Computed values

We ran SCAN on SnSiO4 (space group P63) (remark: doubtful: it includes the strain energy of another functional's geometry) and found that its energy of mixing from SiO2 and SnO2 in the P6322 structure is 6.358 meV/atom.